Simulation summary

At the RPBE level, a single H adatom on bare RuO2(110) (remark: the same calculation in r2SCAN+rVV10 missed its lab check on barriers; the slab's magnetism may be an artefact) shows a second-lowest directional hopping barrier for surface diffusion of 2.256 eV.